DFT results

Q: What does HSE06@PBE give for the (110) surface of HfSiO4 (space group F-43m) (11.7 Å film)?
A: The ionization potential is 6.79 eV.

Task: estimate the rSCAN result for the (100) facet of orthorhombic LiAgF<sub>2</sub> (space group Pmn2<sub>1</sub>) (6.3 Å thick film).
Answer: ionization potential 6.63 eV

Task: estimate the HSE06@PBE result for the (100) surface of HfO2 (space group P42/nmc) (9.0 Å film).
Answer: ionization potential 6.22 eV

Task: estimate the DFT (PBE) result for a sheet of WSSe (space group P-3m1) (3 layers) (remark: doubtful).
Answer: ionization potential 5.20 eV